HSE06 hybrid DFT run on KCuBr3 (P21/c) finished: calculated E_gap = 2.13 eV
r2SCAN+rVV10 run on NH4AmHP3O10 (P-1, #2) finished: calculated E_gap = 0.73 eV
HSE06 hybrid DFT run on Rh3Te2 (P2_1/m, #11) finished: calculated E_gap = 0.00 eV
HSE06 hybrid DFT run on Cs2HI (R-3m, #166) finished: calculated E_gap = 3.96 eV
HSE06 hybrid DFT run on Ca4NH5 (Immm, #71) finished: calculated E_gap = 2.45 eV
HSE06 hybrid DFT run on Mn2Cu3Sr4O4S4 (Ibam, #72) finished: calculated E_gap = 0.00 eV
r2SCAN meta-GGA run on Zn5Au4Rh (P4/mmm, #123) finished: calculated E_gap = 0.00 eV
HSE06 hybrid DFT run on PuKCsCl6 (P-31c, #163) finished: calculated E_gap = 2.96 eV
HSE06 hybrid DFT run on CsMnGaF6 (Imma) finished: calculated E_gap = 4.63 eV
HSE06 hybrid DFT run on ZnP (P-1, #2) finished: calculated E_gap = 0.24 eV
HSE06 hybrid DFT run on AuCuCsS2 (Cmme, #67) finished: calculated E_gap = 0.00 eV
HSE06 hybrid DFT run on SnPaI6 (C2/m, #12) finished: calculated E_gap = 2.68 eV
HSE06 hybrid DFT run on NH4SCN (P2_1/c, #14) finished: calculated E_gap = 5.47 eV
r2SCAN meta-GGA run on CsBe2H5 (P4132) finished: calculated E_gap = 5.66 eV
HSE06 hybrid DFT run on Sr2CuAs2O8 (C2/m, #12) finished: calculated E_gap = 4.22 eV
HSE06 hybrid DFT run on W2Y2O9 (Pbcn, #60) finished: calculated E_gap = 3.76 eV